Computed values

Formula; Symmetry; Case; Theory; Remark; Result
BrCd3I2P; Pm; -0.75% uniaxial strain along [010]; r2SCAN; -; "elastic strain energy 0.216 meV atom⁻¹; uniaxial stress (tension positive) -0.266 GPa"
face-centered cubic Pd; -; +3.6% uniaxial strain along [110], other dimensions held; PBEsol; -; "EPC constant λ 0.363; electronic mean free path ℓ at 300 K 6.922 nm"
AgO2Rb; C2/c; -; PBEsol; -; V/N 22 Å³/atom
ordered AlP0.625Sb0.375; Pm; -; r2SCAN; without LO-TO splitting; highest Γ-point phonon frequency 447 cm-1